Calculated properties

When CsIBr2 (R-3m, no. 166) is calculated with r2SCAN+rVV10 shifted to the HSE06 gap, the calculated absorption onset relative to the band gap is 0.35 eV, the direct absorption onset at α = 10 μm⁻¹ is 3.56 eV, the absorption coefficient at 589 nm from direct transitions is 0.00 per μm and the ideal solar conversion efficiency of a 0.5 micron thick PV cell without phonon-assisted absorption is 1.0 %.